Q: What does r2SCAN give for substitutional Pd on the Al site (PdAl) in CuAu-I AlGaAs₂ (ordered phase of the alloy)?
A: The Bader charge of the Pd atom in charge state -2 is -0.19 e.

Task: estimate the r2SCAN result for Pd on Y's site in YAG (Y3Al5O12) (Ia-3d) (remark: this charge state isn't settled).
Answer: Bader charge of the Pd atom in charge state +1 1.41 e and Bader charge of the Pd atom in charge state -1 1.03 e

Task: estimate the r2SCAN result for interstitial Pd in alpha-quartz GeO2 (P3121) (remark: this charge state isn't settled).
Answer: Bader charge of the Pd atom in charge state +2 1.11 e

Task: estimate the r2SCAN+rVV10 result for the Pd interstitial (Pdᵢ) in cadmoselite (CdSe).
Answer: Bader charge of the Pd atom in charge state +2 0.37 e, Bader charge of the Pd atom in charge state +1 0.00 e and Bader charge of the Pd atom in charge state 0 -0.19 e